DFT results

crystal	system	theory	remark	result
Si0.5Ge0.5(100)-(2×1), with one H on each dimer atom	reaction Si-H* + ZrCp(NMe2)3 → Si-Zr(C5H5)(NMe2)2* + HNMe2 (ligand exchange on a hydrogen-ended surface), 1.22 nm² cell	r²SCAN+rVV10	not checked against measurements; one random arrangement of the alloy	E_ads before reaction (negative = bound) -0.67 eV; ΔE_rxn from the separated reactants to the separated products -0.28 eV; reaction energy from separated reactants to adsorbed products, before desorption -0.72 eV; product desorption energy 0.44 eV
amorphous ZrO2 on amorphous SiO2	Zr atom (bonded to 6 O at 1.94 to 2.32 Å; 3.5 Å from the defect's centre; 1.3 Å into the amorphous ZrO2 from the interface) at interstitial H (charge +1; 4.6 Å into the amorphous ZrO2 from the interface) in a stack	r²SCAN ΔSCF on HSE06 geometries	atoms' shifts narrowly missed their lab check; one small model of the interface	Zr 3d chemical shift from the average binding energy in the bulk-like region of the amorphous ZrO₂ in the absence of the defect 0.52 eV
amorphous Ta₂O₅ surface with OH at an areal density of 4.7 nm⁻²	surface O atom (bonded to 2 Ta, and to Hf of the adsorbate; 1.9 Å below the adsorbate-free surface's top heavy atom) beside the adsorbed product of the step O-H* + O-Hf(NMe2)3* → (O)2Hf(NMe2)2* + HNMe2 (earlier: Hf(NMe2)4 binds at O-H and loses NMe2 as HNMe2), adsorbed at a surface density of 0.79 × 10¹⁴ per cm²	r²SCAN ΔSCF on r²SCAN+rVV10 geometries	its lab check passed, but had no case like this; one small patch, and a learned potential made the glass; the surface is metastable, as it has a lower form; the product may have lower forms	O 1s BE (vs. E_vac of the adsorbate-free surface, one-point calibration to experiment) 535.23 eV; O 1s relative binding energy (substrate line set to zero) -0.01 eV; O 1s BE shift from the substrate line (initial-state part only) -0.15 eV; O 1s final-state shift vs. the substrate line 0.14 eV
Ga/P-codoped Hf₀.₅Zr₀.₅O₂ in the antipolar Pbca phase, 3.12 cation% Ga and 3.12 cation% P	0 GPa, Hf₁₅Zr₁₅GaPO₆₄ quasirandom supercell, single configuration	r²SCAN+rVV10	not checked against measurements	shortest lattice parameter of the pseudocubic cell 5.011 Å; median of the three pseudocubic lattice parameters 5.073 Å; longest pseudocubic lattice parameter 5.238 Å